DFT results

rev-vdW-DF2//r2SCAN+rVV10 gives the reaction O-H* + Cu(dmap)2 → O-Cu(dmap)* + Hdmap (Cu(dmap)2 = bis(1-dimethylamino-2-propoxo)copper) at a full inhibitor layer of (dimethylamino)trimethylsilane (bound by SiMe3(NMe2) + H* → SiC3H9* + C2H7N; 0.7 per nm²) on methylated a-SiO$_{2}$ slab modeling SiOCH, bearing 2.8 Si-CH$_{3}$ groups and 1.4 OH groups per nm² (1.45 nm² supercell) (remark: not checked against measurements; one patch of a glass that a learned potential made; the slab may have a lower form) a transition-state energy relative to the separated reactants of -0.16 eV, an activation barrier from the adsorbed state of 0.63 eV, a change in transition-state energy on inhibition, inhibited minus uninhibited, most favourable site on each surface of 0.69 eV, a reaction energy before product desorption, relative to the separated reactants of -0.34 eV and a reaction energy from the separated reactants to the separated products of 0.64 eV.
r2SCAN+rVV10 gives the reaction [C6H12BO2]* + HfCl4 → Cl* + [C6H12BO2]HfCl3* at a full inhibitor layer of pinacolborane (bound by HBpin → BC6H12O2* + ½ H2; 2.7 per nm²) on bare W(110) (1.48 nm² cell) (remark: not checked against measurements; the top may be a constrained point on the way into the layer) a transition-state energy relative to the separated reactants of 1.55 eV.
r2SCAN+rVV10 predicts that the reaction MoCl5 → MoCl4* + Cl* at a full inhibitor layer of CF3C2H4SH (bound by CF3C2H4SH → C3H4SF3* + ½ H2; 5.9 per nm²) on Mo (110), bare (1.54 nm² supercell) (remark: not checked against measurements; the top may be a constrained point on the way into the layer) has a transition-state energy relative to the separated reactants of 4.31 eV.
rev-vdW-DF2//r2SCAN+rVV10 gives the reaction Hf(NMe2)4 → Hf(NMe2)3* + NMe2* (Hf(NMe2)4 = tetrakis(dimethylamido)hafnium) at a full inhibitor layer of butyltrihydroxysilane (bound by Si(nBu)(OH)3 → SiC4H11O3* + ½ H2; 5.1 per nm²) on bare Ru(0001) (1.57 nm² cell) (remark: not checked against measurements; a surface atom is drawn up, over an unknown barrier; from a constrained structure, not a true saddle; includes a rearrangement of the surface; its electronic state is in doubt; the inhibitors move aside, over an unknown barrier) a transition-state energy relative to the separated reactants of 6.42 eV, an activation barrier from the adsorbed state of 6.99 eV and a change in transition-state energy on inhibition, inhibited minus uninhibited, most favourable site on each surface of 8.98 eV.
r2SCAN+rVV10 gives the reaction Ru(dmpd)2 → Ru(dmpd)* + dmpd* (Ru(dmpd)2 = bis(2,4-dimethylpentadienyl)ruthenium) at a full inhibitor layer of butanethiol (bound by BuSH → C4H9S* + ½ H2; 6.1 per nm²) on bare Cu(111) (1.48 nm² cell) (remark: not checked against measurements; a surface atom is drawn up, over an unknown barrier; from a constrained structure, not a true saddle) a transition-state energy relative to the separated reactants of 4.12 eV, an activation barrier from the adsorbed state of 4.54 eV and a change in transition-state energy on inhibition, inhibited minus uninhibited, most favourable site on each surface of 3.83 eV.
rev-vdW-DF2//r2SCAN+rVV10 gives the reaction O-[C5H13O2Si]* + MoCl5 → O-MoCl4* + [C5H13O2Si]Cl* at a full inhibitor layer of trimethoxy(propyl)silane (bound by Si(nPr)(OMe)3 + H* → SiC5H13O2* + CH4O; 2.3 per nm²), less one molecule per cell, on hydroxylated monoclinic ZrO$_{2}$($\bar{1}$11) with 4.5 bridging OH nm⁻² (1.33 nm² supercell) (remark: not checked against measurements; an unconfirmed saddle; other bonds change too) a transition-state energy relative to the separated reactants of -0.55 eV and an activation barrier from the adsorbed state of 0.73 eV.
ωB97M-V//r2SCAN+rVV10 predicts that the reaction [C6H6N]* + HfCp(OMe)3 → OMe* + [C6H6N]Hf(C5H5)(OMe)2 (HfCp(OMe)3 = (cyclopentadienyl)trimethoxohafnium) at a full inhibitor layer of aniline (bound by aniline + OH* → C6H6N* + H2O; 4.2 per nm²), less one molecule per cell, on a-HfO$_{2}$ (6.7 OH/nm²) (1.19 nm² supercell) (remark: not checked against measurements; from a constrained structure, not a true saddle; one patch of a glass that a learned potential made; the products lie above the transition state) has a transition-state energy relative to the separated reactants of -0.40 eV.
optB88-vdW//r2SCAN+rVV10 gives the reaction [C7H8N]* + MoO2Cl2 → Cl* + [C7H8N]MoO2Cl at a full inhibitor layer of p-toluidine (bound by toluidine → C7H8N* + ½ H2; 5.6 per nm²) on clean TiN(100) surface (1.78 nm² supercell) (remark: not checked against measurements; other bonds change too; the top may be a constrained point on the way into the layer) a transition-state energy relative to the separated reactants of 4.68 eV.
rev-vdW-DF2//r2SCAN+rVV10 predicts that the reaction O-H* + Ru(EtCp)2 → O-Ru(EtCp)* + EtCpH (Ru(EtCp)2 = bis(ethylcyclopentadienyl)ruthenium) at a full inhibitor layer of butylphosphonic acid (bound by BuPO3H2 + OH* → PC4H10O3* + H2O; 3.8 per nm²), less one molecule per cell, on disordered RuO2 layer on Ru(0001), with 3.8 OH per nm² (a model of ruthenium's native oxide) (1.57 nm² cell) (remark: not checked against measurements; from a constrained structure, not a true saddle; its electronic state is in doubt; one patch of a glass that a learned potential made; the reference layer relaxed to a lower form) has a transition-state energy relative to the separated reactants of 4.68 eV, an activation barrier from the adsorbed state of 5.46 eV and a change in transition-state energy on inhibition, inhibited minus uninhibited, most favourable site on each surface of 4.22 eV.
HSE06-D3(BJ)//r2SCAN+rVV10 predicts that the reaction Ru(tmm)(CO)3 → Ru(tmm)(CO)2* + CO (Ru(tmm)(CO)3 = tricarbonyl(trimethylenemethane)ruthenium) at a full inhibitor layer of (dimethylamino)trimethylsilane (bound by SiMe3(NMe2) + H* → SiC3H9* + C2H7N; 2.3 per nm²), less one molecule per cell, on hydroxylated rutile SnO$_{2}$(110) carrying 4.7 terminal OH per nm² and 4.7 bridging OH per nm² (1.29 nm² supercell) (remark: not checked against measurements; an unconfirmed saddle; sensitive to the slab's thickness) has a transition-state energy relative to the separated reactants of 1.09 eV, an activation barrier from the adsorbed state of 1.85 eV and a change in transition-state energy on inhibition, inhibited minus uninhibited, most favourable site on each surface of 0.03 eV.
rev-vdW-DF2//r2SCAN+rVV10 gives the reaction [C4H9S]* + Ru(EtCp)2 → EtCp* + [C4H9S]Ru(EtCp) (Ru(EtCp)2 = bis(ethylcyclopentadienyl)ruthenium) at a full inhibitor layer of butanethiol (bound by BuSH + OH* → C4H9S* + H2O; 5.5 per nm²) on hydroxylated wurtzite ZnO(0001), with 5.6 bridging OH per nm² (1.44 nm² cell) (remark: not checked against measurements; from a constrained structure, not a true saddle; the polar slab has an unscreened field) a transition-state energy relative to the separated reactants of 8.52 eV and an activation barrier from the adsorbed state of 8.94 eV.
HSE06-D3(BJ)//r2SCAN+rVV10 gives the reaction HfCl4 → HfCl3* + Cl* at a full inhibitor layer of butanethiol (bound by BuSH + OH* → C4H9S* + H2O; 5.8 per nm²), less one molecule per cell, on hexagonal-phase La$_{2}$O$_{3}$(0001) hydroxylated to 10.0 OH groups/nm² (1.20 nm² supercell) (remark: not checked against measurements; other bonds change too; the inhibitors move aside, over an unknown barrier; the slab has a lower form; the surface has many forms, and lower ones may exist; the top may be a constrained point on the way into the layer) a transition-state energy relative to the separated reactants of -0.44 eV and a change in transition-state energy on inhibition, inhibited minus uninhibited, most favourable site on each surface of 3.11 eV.